First-principles data

Within LDA, a (110) slab of V2CN in P4/mmm, #123 (thickness t = 4.1 Å) is found to have a work function Φ of 4.21 eV.
The (11-20) surface of Cs2O in R-3m (10.7 Å film) was studied in PET-OMAD-S (machine-learned potential), where its E_surf equals 0.17 J/m^2.
Within PBEsol, a neutral vacancy on the strontium sublattice (V_Sr) in tetragonal SrTiO3 in I4/mcm, #140 (40-atom supercell, referenced to the pure elements) is found to have a defect formation enthalpy ΔHf of 8.75 eV.
Iridium substituting for ruthenium (Ir_Ru) in RuNiSi4 in P4/mmm, #123 (1/4 substitution) was studied in MACE-MPA-0 (machine-learned potential), where its substitution energy equals -0.51 eV.
Copper substituting for zinc (Cu_Zn) (site 2 of 5) in CdZn5O6 in P3m1, #156 (1/15 substitution) was studied in PBE, where its a equals 3.325 angstrom, its unit-cell parameter c equals 16.28 angstrom, its avg. dopant–NN distance (4 neighbors) equals 2.025 angstrom and its change in average atomic volume equals -0.067 %.
Within r2SCAN, the (001) surface of rutile VO2 in P42/mnm (7.0 Å film) (remark: doubtful) is found to have a density of electronic states g(E) within roughly 0.2 eV on either side of the Fermi level of 0.263 states/eV per atom, a spin polarization around the Fermi energy of 99.49 % and a maximum site-projected spin moment of 1.072 Bohr magnetons.
Within LDA, a (11-20) slab of AuAgIn in R3m, #160 (thickness t = 6.2 Å) is found to have an E_surf of 1.01 J/m^2.
Within RPBE, a (110) slab of NbP in I41md, #109 (thickness t = 4.7 Å) is found to have a work function Φ of 4.34 eV.
Within PBE, a (010) slab of ordered NbAs0.5P0.5 in Imm2, #44 (thickness t = 5.1 Å) is found to have a work function Φ of 4.39 eV.
In4Al2As3Sb3 in P3m1, #156 was studied in PBEsol, where its calculated gap between the highest occupied and lowest unoccupied levels equals 0.000 eV.
A (110) slab of AlRhCo2 in Pmmm, #47 (thickness t = 4.2 Å) was studied in LDA, where its work function Φ equals 4.94 eV.
Within rev-vdW-DF2, LiZnPTeSe3 in P1, #1 is found to have a me* of 0.84 m0.
Mg6S2Se3Te in Pm was studied in LDA, where its hole effective mass (harmonic mean over directions) equals 0.489 m0.
Neutral lithium on the niobium site (Li_Nb) in Li2TaNbO6 in R3, #146 (40-atom supercell, referenced to the pure elements) was studied in LDA (remark: doubtful: it includes the strain energy of another functional's geometry), where its defect formation enthalpy ΔHf equals 12.84 eV.
TiNbRu2 in P4/mmm, #123 was studied in MACE-MPA-0 (machine-learned potential), where its average volume per atom equals 15.3 A^3/atom.
A (110) slab of Li4NH in I41/a, #88 (thickness t = 6.8 Å) was studied in PET-MAD-S 1.6 (machine-learned potential), where its E_surf equals 0.89 J/m^2.
Neutral interstitial magnesium (Mg_i) in MgCd2Zn3O6 in P3m1, #156 (36-atom supercell, referenced to the pure elements) was studied in PBE, where its defect formation enthalpy ΔHf equals -0.69 eV.
HfZrMo3W in R3m was studied in optB88-vdW (remark: doubtful: it includes the strain energy of another functional's geometry), where its formation enthalpy equals -0.15 eV atom⁻¹.
Manganese substituting for niobium (Mn_Nb) in ZrNbC2 in R-3m, #166 (1/7 substitution) was studied in LAK, where its density of electronic states g(E) within roughly 0.4 eV on either side of the Fermi level equals 0.328 states/eV per atom, its net μ_spin per cell equals 0.001 Bohr magnetons and its maximum site-projected spin moment equals 0.000 Bohr magnetons.
Within PBEsol, the (010) surface of In3PAsSb in Cm (4.4 Å film) is found to have an E_surf of 0.44 J/m^2.
Sc2TiSiO7 in Cm, #8 was studied in PBEsol (remark: doubtful), where its hole effective mass (harmonic mean over directions) equals 4.769 m0.
The (10-10) surface of MnZnSe2 in P-3m1 (9.8 Å film) was studied in LDA, where its total magnetic moment per atom equals 1.21 Bohr magnetons per atom.
rutile TiO2 in P42/mnm, #136 was studied in HSE06, where its calculated direct band gap equals 3.317 eV. When it is measured, the smallest direct gap is 3.2 eV (rutile).
Within PBEsol, a neutral K interstitial in K2PdC2 in P-3m1 (30-atom cell, from the pure elements) (remark: doubtful: it includes the strain energy of another functional's geometry) is found to have a defect formation enthalpy ΔHf of 0.42 eV.
The (110) surface of TaMo2 in Fmmm (3.9 Å film) was studied in MACE-MPA-0 (machine-learned potential), where its E_surf equals 2.86 J/m^2.
Within HSE06, a neutral H interstitial in Ba2SbVO6 in P4/mmm (30-atom cell) is found to have a net μ_spin per cell of 4.999 Bohr magnetons and a maximum site-projected spin moment of 1.519 Bohr magnetons.
The (0001) surface of β-Sn3N4 in P63/m (6.9 Å film) was studied in PBE, where its average nearest-neighbor distance ⟨dNN⟩ equals 2.015 angstrom, its film thickness t from the outermost nuclear positions equals 5.978 angstrom and its shortest interatomic distance d_min equals 1.977 angstrom.
Within SevenNet-0 (machine-learned potential), a (001) slab of B20 RuGe (thickness t = 4.9 Å) is found to have an E_surf of 1.01 J/m^2.
Within MACE-MPA-0 (machine-learned potential), a neutral vacancy on the titanium sublattice (V_Ti) in CdTiO3 in Imma, #74 (40-atom supercell, referenced to the pure elements) is found to have a defect formation enthalpy ΔHf of 14.22 eV.
A 2D slab of SiTe2 in P-3m1, #164 (5L) was studied in LDA, where its density of electronic states g(E) within roughly 0.2 eV on either side of the Fermi level equals 0.487 states/eV per atom.
Within PBE, neutral scandium on the strontium site (Sc_Sr) in SrSc2HfGe2 in I4mm, #107 (30-atom supercell) (remark: doubtful: the average over energy may be far from the value at the Fermi level itself, and can even change the other way) is found to have a density of electronic states g(E) within roughly 0.4 eV on either side of the Fermi level of 1.004 states/eV per atom.
Within LDA, Br substituting for S in TaInS2 in P3m1 (1 in 18) (remark: doubtful: it includes the strain energy of another functional's geometry) is found to have a substitution energy of 0.54 eV.